When Cl6Li2Zr [R-3] is calculated with HSE06+D3, the calculated band gap Eg is 5.01 eV.
We ran DFT-PBEsol on Fe3ScTaTi [I4/mmm] and found that its bulk modulus B is 191 GPa.
We ran DFT-PBEsol on Ga2NP [P4/mmm] and found that its volume is 13.2 Å^3/atom.
When Mg4ZnO5 [I4/mmm] (at 6 GPa) is calculated with DFT-PBEsol, the volume is 9.1 Å^3/atom.
We ran DFT-PBEsol on BeCd2S3 [Cmc21] and found that its average ε∞ is 6.038 and its long-wavelength index of refraction (isotropic average) is 2.457.
We ran DFT (r2SCAN) on Cu2TeS [Cmc21] and found that its volume is 20.7 Å^3/atom.
When AgAuIn2Zr8 [C2/m] is calculated with DFT-PBEsol, the enthalpy of formation is -0.26 eV/atom.
When CuIn4P4Se [R3m] is calculated with rMS-RPBEl, the N(E) within ~0.2 eV of EF is 0.327 states/eV per atom.
We ran TASK on 3C-CSi (shear strain of +1.5% between the [110] and [001] directions) and found that its calculated lowest direct band-gap energy E_dir is 5.442 eV. In experiments on unstrained CSi (cubic, F-43m), the smallest direct gap is 6.0 eV (300 K).
When wurtzite CdS [P63mc] (uniaxially strained by -2% along [0001]) is calculated with AM05 (remark: doubtful), the static dielectric constant ε0 is 9.5. Measurements on unstrained CdS (hexagonal, P63mc) find a static permittivity of 8.9 (single crystal).
We ran SOGGA on ZrSc7As4 [I-42m] and found that its volume is 19.2 Å^3/atom.
We ran DFT (r2SCAN) on P5Ta3 [Cmcm] ((010) in-plane biaxial strain of -1.5%) and found that its volume is 18.5 Å^3/atom.